Q: What does r²SCAN+rVV10 give for the (2×1)-reconstructed Si0.5Ge0.5(100) surface with every dimer atom capped by a single H, after adsorbing 0.8 × 10¹⁴ O atoms/cm² (1.23 nm² surface cell) (remark: a rebuilt layer, which a real surface needn't reach; from a provisional projection; one random arrangement of the alloy)?
A: The average ICOHP of intact back bonds to Ge and Si before modification, for surface Si that bonds to 1 added O is -5.30 eV and the ICOHP_avg of unbroken back bonds to Ge and Si (modified surface, surface Si bonded to 1 added O) is -5.45 eV.